Compound & Symmetry & Case & Theory & Remark & Equilibrium activation energy Q for diffusion via Nb vacancies in the Nb-rich limit, measured from its lowest-energy site [eV] & Q (V_Nb mechanism, equilibrium, N-rich, from the most stable site) [eV] \\
\hline
Nb4N3 & I4/mmm, No. 139 & Pd impurity, chemical potentials bounded by the elemental phases or spontaneous vacancy formation, competing compounds not considered & RPBE on r²SCAN geometries & the same calculation in r2SCAN missed its lab check & 4.33 & 2.96 \\